Simulation summary

tetragonal Sr2MgNi4Sn3 (No. 115); r²SCAN; field gradient Vzz (Sr): 1.39 ×10²¹ V/m²; field gradient's asymmetry (Sr): 0.60; quadrupole coupling size (Sr): 10.2 MHz; highest NQR line (Sr): 1.66 MHz; field gradient Vzz (Mg): 1.01 ×10²¹ V/m²; field gradient's asymmetry (Mg): 0.00
monoclinic K2Na2ThSe4 (No. 12); r²SCAN+rVV10; field gradient Vzz (K): 2.27 ×10²¹ V/m²; field gradient's asymmetry (K): 0.28; quadrupole coupling size (K): 3.30 MHz; highest NQR line (K): 1.67 MHz; field gradient Vzz (Na): -0.68 ×10²¹ V/m²; field gradient's asymmetry (Na): 0.90
CaY2Ga9 (P4/mmm); r²SCAN; field gradient Vzz (Ca): 0.33 ×10²¹ V/m²; field gradient's asymmetry (Ca): 0.00; quadrupole coupling size (Ca): 0.326 MHz; highest NQR line (Ca): 0.070 MHz; field gradient Vzz (Y): -0.49 ×10²¹ V/m²; field gradient's asymmetry (Y): 0.00
orthorhombic AgN3O4 (No. 61); r²SCAN; field gradient Vzz (Ag): -8.31 ×10²¹ V/m²; field gradient's asymmetry (Ag): 0.97